DFT results

r2SCAN meta-GGA run on ordered In0.5Al0.5F2 (space group #15) finished: electron mass (along c) = 0.46 m_e, electron mass (along b) = 0.68 m_e, electron mass (normal to the bc plane) = 32 m_e
r2SCAN meta-GGA run on rubidium iridium oxide Rb4IrO4 (space group #87) finished: electron mass (along c) = 39 m_e
r2SCAN+rVV10 run on H1 Pb1 S1 (space group #14) finished: electron mass (along c) = 0.18 m_e, electron mass (along b) = 0.21 m_e, electron mass (normal to the bc plane) = 8.3 m_e
r2SCAN meta-GGA run on F6 K1 Rb2 Sb1 (space group #146) finished: electron mass (in the ab plane) = 3.4 m_e, electron mass (along c) = 1.7 m_e
r2SCAN meta-GGA run on lead magnesium mercury fluoride PbMgHgF6 (space group #163) finished: electron mass (in the ab plane) = 0.80 m_e, electron mass (along c) = 1.2 m_e
r2SCAN+rVV10 run on As1 Ca1 Mg1 Sb1 Sr1 (space group #36) finished: electron mass (along a) = 0.16 m_e, electron mass (along c) = 1.0 m_e, electron mass (along b) = 1.2 m_e
r2SCAN meta-GGA run on cesium plutonium tantalum oxide Cs2PuTa3O12 (space group #166) finished: electron mass (in the ab plane) = 2.6 m_e, electron mass (along c) = 1.4 m_e
r2SCAN+U+rVV10 run on molybdenum pentafluoride (MoF5) (space group #12) finished: electron mass (at 3° from the normal to the ab plane) = 10 m_e, electron mass (at 3° from a) = 21 m_e
r2SCAN meta-GGA run on F1 O3 Pm1 Se1 (space group #11) finished: electron mass (at 24° from the normal to the bc plane) = 1.6 m_e, electron mass (along b) = 1.7 m_e, electron mass (at 8° from [10−1]) = 5.0 m_e
r2SCAN+rVV10 run on rubidium lithium silver bromide RbLi2AgBr4 (space group #121) finished: electron mass (in the ab plane) = 0.41 m_e, electron mass (along c) = 0.36 m_e
r2SCAN meta-GGA run on O12 S1 Si2 Ta2 (space group #9) finished: electron mass (at 14° from a) = 4.6 m_e, electron mass (at 14° from the normal to the ab plane) = 5.5 m_e, electron mass (along b) = 10 m_e
r2SCAN+rVV10 run on sodium copper chloride NaCuCl3 (space group #2) finished: electron mass (along [011]) = 35 m_e
r2SCAN+rVV10 run on cesium bismuth tin bromide CsBiSnBr6 (space group #149) finished: electron mass (in the ab plane) = 0.71 m_e, electron mass (along c) = 1.5 m_e
r2SCAN+U+rVV10 run on V3OF11 (space group P1) finished: electron mass (at 3° from [110]) = 9.2 m_e, electron mass (at 7° from [1−10]) = 45 m_e
r2SCAN meta-GGA run on ordered Ta0.5Nb0.5ON (space group #12) finished: electron mass (along b) = 0.56 m_e, electron mass (at 20° from [101]) = 2.2 m_e, electron mass (at 16° from [10−1]) = 5.6 m_e
r2SCAN+rVV10 run on Li3CmTe3 (space group R-3) finished: electron mass (in the ab plane) = 16 m_e
r2SCAN+rVV10 run on rubidium sodium indium bromide Rb2NaInBr6 (space group #87) finished: electron mass (in the ab plane) = 0.53 m_e, electron mass (along c) = 0.43 m_e
r2SCAN meta-GGA run on Ge2ON2 (space group Cmc21) finished: electron mass (along a) = 0.25 m_e, electron mass (along b) = 0.34 m_e, electron mass (along c) = 0.38 m_e
r2SCAN+rVV10 run on Fr2InBr5 (space group I4mm) finished: electron mass (in the ab plane) = 0.45 m_e, electron mass (along c) = 0.65 m_e
r2SCAN meta-GGA run on lithium copper uranium sulfide Li2Cu2US4 (space group #12) finished: electron mass (along b) = 3.5 m_e, electron mass (at 9° from c) = 19 m_e
r2SCAN+rVV10 run on BaAg2SnTeS3 (space group P1) finished: electron mass (at 6° from [101]) = 0.22 m_e, electron mass (at 5° from [011]) = 0.31 m_e, electron mass (at 5° from [110]) = 0.46 m_e
r2SCAN meta-GGA run on Cr1 La4 O1 S6 (space group #8) finished: electron mass (at 7° from the normal to the ab plane) = 2.2 m_e, electron mass (at 7° from a) = 3.4 m_e, electron mass (along b) = 9.4 m_e
r2SCAN+rVV10 run on C16H13F6N5O (space group #1) finished: electron mass (at 15° from b) = 1.6 m_e, electron mass (at 15° from the normal to the bc plane) = 2.2 m_e
r2SCAN+rVV10 run on strontium iodide (SrI2) (space group #62) finished: electron mass (along b) = 0.57 m_e, electron mass (along c) = 0.84 m_e, electron mass (along a) = 0.90 m_e